We ran HSE06 on hexagonal MgBa2Cl6 [P-62m] and found that its calculated bandgap is 4.8 eV.